Simulation summary

tetragonal V4ScTm3Ge4 (P4mm) by r2SCAN → compression modulus 93 GPa
K3BSe3 (P21/m) by r²SCAN+rVV10 → compression modulus 16 GPa
orthorhombic IrFeSi (Pnma) by r2SCAN → compression modulus 202 GPa
rhombohedral Pb2SbBr (R-3m) by r²SCAN+rVV10 → compression modulus 38 GPa